Computed values

Formula & Space group & Case & Functional & Result \\
\hline
manganese aluminium boride MAB phase & - & -1% axial strain in the [100] direction & r²SCAN & d$_{max}$ from Mn to its first coordination shell 2.167 Å; average transverse strain 0.346 % \\
FeB-type manganese monoboride & Pnma & - & r²SCAN & d$_{max}$ from Mn to its first coordination shell 2.219 Å \\